First-principles data

Cd3 Mg1 S3 Se1 (#38) by HSE06 (remark: doubtful: it includes the strain energy of another functional's geometry) => E<sub>form</sub> -0.93 eV/atom
VAg3 (Pm-3m) by GGA-PBEsol => cell volume per atom 16.5 Å3/atom
Ge1 S1 Se1 (#46), on the lattice of SiSSe by r2SCAN+D3(BJ) => hole conductivity effective mass (directional harmonic mean) 1.843 m0
Cu5 Ta3 (#123), +2.4% biaxial strain in the (001) plane by HSE06 => density of states within about 0.2 eV of the Fermi energy 0.678 states/eV per atom
In2 S1 Se1, nanosheet by LDA+SOC => calculated band gap E<sub>g</sub> 1.43 eV
Al1 As1 In1 P1 (#25), +3% uniaxial strain along [001] by GGA-PBEsol => E(ε) − E(0) 4.247 meV/atom, uniaxial stress (tension positive) 1.972 GPa
C1 Hg1 Mn2 (#166), spins parallel by GGA-PBEsol => density of states within about 0.4 eV of the Fermi energy 0.533 states/eV per atom, spin polarization near E<sub>F</sub> -14.32 %, maximum spin magnetic moment on a single atom 2.226 μ_B
Bi1 Ge1 S4 Sb1, nanosheet by r²SCAN => E<sub>vac</sub> − E<sub>CBM</sub> 4.96 eV
Cl6 Rb1 Ta1 (#166) by r²SCAN => electron effective mass m* 1.82 m0
γ-MoC (#187), -2% uniaxial strain along [1-100] by GGA-PBEsol => density of states within about 0.2 eV of the Fermi energy 0.211 states/eV per atom, mean magnitude of the group velocity on the Fermi surface 5.677 10⁵ m/s, E(ε) − E(0) 8.035 meV/atom, uniaxial stress (tension positive) -12.34 GPa
Co8 Ge1 (#139) by GGA-PBEsol => cell volume per atom 10.6 Å3/atom
Cu1 Ti1 Zr2 (#99) by PET-MAD-S 1.6 (machine-learned potential) => Hill-averaged shear modulus G<sub>H</sub> 34.95 GPa, aggregate Young's modulus Y (VRH) 93.54 GPa, C<sub>11</sub> 141.0 GPa, C<sub>12</sub> 67.44 GPa, C<sub>13</sub> 82.57 GPa, C<sub>33</sub> 120.4 GPa
La1 Mn2 N1 Si1 (#63), -0.75% uniaxial strain along [100] by r²SCAN => maximum spin magnetic moment on a single atom 3.463 μ_B, E(ε) − E(0) 0.528 meV/atom, uniaxial stress (tension positive) -1.097 GPa
Co1 Fe2 Pt3 (#65), at 20 GPa by r²SCAN => d<sub>max</sub> from Pt to its first coordination shell 2.649 angstrom, ΔV/V -7.223 %
Mg1 O6 V2 (#162) by GW (G0W0@r2SCAN) => calculated band gap E<sub>g</sub> 2.78 eV
BaSrBi4O12 (C2/m), +1.6% biaxial strain in the (001) plane by HSE06 => calculated band gap E<sub>g</sub> 2.69 eV